Calculated properties

Formula	Symmetry	System	Method	Remark	Work function Φ [eV]
Zr2Ta2Rh	I4/mmm	(110) facet, 9.4 Å thick	PBEsol	-	4.2
HfCo6Ga5	Cmmm	(010) facet, 12.2 Å thick	HSE06	doubtful	4.5
Co3Pt5	P4/mmm	(110) facet, 9.5 Å thick	PBEsol	-	5.3
VRh3	Pm-3m	(111) surface, 6.5 Å film	r2SCAN	-	5.1